- adsorbed N(CH3)2 layer on ZrAl3(110) (D0₂₃ structure, Al-terminated), cell cross-section 1.47 nm^2: rev-vdW-DF2 work function (4.8 per nm²) 3.44 eV, mean Bader charge per adsorbate (4.8 per nm²) -0.87 e, work function (5.4 per nm²) 3.32 eV, work function (6.1 per nm²) 3.19 eV, mean Bader charge per adsorbate (6.1 per nm²) -0.90 e
- beta-Ga2O3, substitutional Ca on the Ga site, Ga site in a shell of 6 O, mean radius 2.00 Å, charge states +1 and 0 with net moments of 2 μB and 1 μB respectively, the 0 state being metastable: DFT-HSE06 (remark: the carrier changes its orbital on the way; from an extrapolated curve; such barriers missed their lab check, and real ones can be far lower) Marcus capture barrier (electron capture at charge +1) 1.67 eV